Computed values

HSE06 with spin-orbit coupling run on Mg2InSbSe2 (Imm2), donors: 5, acceptors: 5, bias: 0.3 finished: computed minimum direct gap minus fundamental gap = 0.02 eV, electron density-of-states effective mass on the n side = 0.18 m_0
HSE06 with spin-orbit coupling run on MgInAsSe (P3m1), donors: 5, acceptors: 5, bias: 0.3 finished: computed minimum direct gap minus fundamental gap = 0.00 eV, electron density-of-states effective mass on the n side = 0.13 m_0
HSE06 with spin-orbit coupling run on ZnInGaAs2S (Cm), donors: 5, acceptors: 5, bias: 0.3 finished: computed minimum direct gap minus fundamental gap = 0.00 eV, electron density-of-states effective mass on the n side = 0.12 m_0